Task: estimate the r²SCAN result for strontium magnesium oxide (SrMg2O3) [Immm, No. 71].
Answer: enthalpy of formation -2.90 eV/atom

Q: What does HSE give for Sb_Ge in nickel germanide (Ni5Ge3) [P63/mcm, No. 193] (substituted fraction x = 1/12)?
A: The electronic density of states near the Fermi level (within about 0.4 eV) is 0.253 states/eV per atom.

Task: estimate the HSE result for a (11-20) slab of ScTlGeCl6 [P312, No. 149] (13.4 Å thick film).
Answer: computed minimum vertical band gap 4.466 eV

Q: What does GGA-PBEsol give for intermetallic Mn10FeOs [P1, No. 1] (remark: doubtful: the reference from which the result counts may be unsound)?
A: The enthalpy of formation is -0.04 eV/atom.

Task: estimate the GGA-PBEsol result for intermetallic Sr3Cd4La [P4/mmm, No. 123].
Answer: electronic density of states near the Fermi level (within about 0.4 eV) 0.784 states/eV per atom

Task: estimate the MACE-MPA-0+D3(BJ) (machine-learned potential) result for hafnium tin selenide (Hf2SnSe6) [P-31m, No. 162] (remark: doubtful: it relaxed to a cell whose proportions differ from the given one's by over 8%).
Answer: atomic volume 25.0 Å³/atom

Task: estimate the r²SCAN result for Te substituting for S (site 2 of 2) in CdHgS2 [Pmc21] (1 in 16).
Answer: substitution energy 0.50 eV

Q: What does HSE give for the (001) surface of Ti5NbAl6 [Immm] (11.9 Å film)?
A: The computed band gap is 0.00 eV.

Task: estimate the MGGAC result for Al_W⁰ in intermetallic WFe4Al [F-43m, No. 216] (24-atom host supercell).
Answer: electronic density of states near the Fermi level (within about 0.4 eV) 0.602 states/eV per atom, degree of spin polarisation around E_F 3.48 %, total magnetic moment per cell 35.42 Bohr magnetons and largest atomic spin magnetic moment 2.483 Bohr magnetons

Q: What does mBEEF give for intermetallic MgAu5Al [P4/mmm, No. 123]?
A: The electronic density of states near the Fermi level (within about 0.4 eV) is 0.276 states/eV per atom.

Q: What does HSE give for Al2SnSe [I-42d]?
A: The elastic tensor component C44 is 35.34 GPa, the polycrystalline Poisson's ratio ν (Hill average) is 0.272, the aggregate compressional wave velocity V_P is 4.790 km s⁻¹, the S-wave velocity of the polycrystalline material is 2.679 km s⁻¹ and the elastic Debye temperature θ_D is 296.6 K.

Q: What does DFT-LDA give for a (110) slab of intermetallic V4W3Mn [P4/mmm, No. 123] (6.4 Å thick film)?
A: The computed band gap is 0.00 eV.

Task: estimate the HSE result for a (11-20) slab of lithium radium iron fluoride (LiRaFeF6) [P312, No. 149] (8.0 Å thick film).
Answer: mean nearest-neighbour distance 1.949 Å, vertical distance between the film's topmost and bottommost nuclei 7.263 Å and smallest interatomic separation 1.773 Å

Task: estimate the r²SCAN result for V_Ti⁰ in zirconium titanium copper silicide (ZrTiCu2Si4) [P4mm, No. 99] (pure-element reservoirs, 32-atom supercell).
Answer: ΔE_f 3.82 eV

Q: What does HSE give for a (11-20) slab of SrLaAsS [R3m, No. 160] (8.6 Å thick film)?
A: The mean nearest-neighbour distance is 2.861 Å, the vertical distance between the film's topmost and bottommost nuclei is 6.705 Å and the smallest interatomic separation is 2.809 Å.

Task: estimate the GAM result for a (110) slab of intermetallic Zr2Sn [I4/mmm, No. 139] (13.1 Å thick film).
Answer: work function 3.97 eV